DFT results

titanium(IV) oxide (TiO2) (space group P6_222, no. 180), at 6 GPa; DFT-PBE; lattice constant a 5.570 Å; c lattice constant 6.263 Å; crystallographic density Dx 2.364 g/cm^3; mean NN distance 1.795 Å; mean Ti-site bond distance (CN = 4) 1.795 Å; vs lab value: TiO2 (phase not stated) at ambient pressure: density = 4.23 g/cm³ (fully dense)
ordered Ga0.5Al0.5Sb (space group P3m1, no. 156); DFT-PBE; second-order elastic constant C44 22.97 GPa; Poisson's ratio (Voigt–Reuss–Hill average) 0.250; HV (empirical estimate) 4.246 GPa; longitudinal sound velocity vl (polycrystalline) 4.243 km s⁻¹; polycrystalline shear wave velocity 2.449 km s⁻¹; Debye temperature ΘD from the average sound velocity 260.1 K; vs lab value: Ga0.5Al0.5Sb (alloy, F-43m): Knoop hardness = 335 kgf/mm² (polycrystal)
Li6CdO4 (space group P42/nmc); MACE-MPA-0 (machine-learned potential); K0 81 GPa
ordered GaP0.5As0.5 (space group Pmn2_1, no. 31), +2% biaxial strain in the (001) plane, other dimensions held; HSE06@PBE; calculated Eg (direct) 1.570 eV; vs lab value: GaP0.5As0.5 (alloy, F-43m): smallest direct gap = 2.04 eV (polycrystal, 1e+17 carriers per cm³, 300 K, electroreflectance)
SnSi5C6 (space group R3, no. 146), -0.75% uniaxial strain along [1-100]; PET-OMat-S (machine-learned potential); mean atomic volume 11.3 Å3/atom
ordered In0.5GaAl0.5O3 (space group R3, no. 146), -2% uniaxial strain along [11-20]; DFT-PBEsol (remark: doubtful); harmonic average of the effective mass of holes over crystal directions 1.532 m0
KGeVO4 (space group Pna2_1, no. 33); PBE+U; lattice constant a 8.677 Å; lattice parameter b 9.487 Å; c lattice constant 5.736 Å
LaAu3SiAl (space group P2/m, no. 10), -1.5% uniaxial strain along [100]; DFT-PBEsol; density of states within about 0.2 eV of the Fermi energy 0.361 states/eV per atom; strain energy per atom 1.879 meV atom⁻¹; σ (uniaxial, tension positive) -2.052 GPa
MoSSe (space group P-6m2, no. 187); DFT-PBE; harmonic average of the effective mass of holes over crystal directions 0.772 m0
PtCo3Si4 (space group R3, no. 146); DFT-PBEsol; mean atomic volume 11.5 Å3/atom
ordered InSe0.5S0.5 (space group R3m, no. 160); r²SCAN+D3(BJ); harmonic average of the effective mass of holes over crystal directions 0.284 m0
NiCo6Fe2Si3 (space group I4/mmm, no. 139), +2% uniaxial strain along [100]; vdW-DF-cx; density of states within about 0.4 eV of the Fermi energy 0.927 states/eV per atom; spin polarisation in the vicinity of the Fermi level -44.79 %; largest local magnetic moment (spin contribution) 2.755 μB